AlAu5Hf (space group P4/mmm, tetragonal), on the lattice of HfPt5Al; PBEsol; N(E) within ~0.2 eV of E_F 0.563 states/eV per atom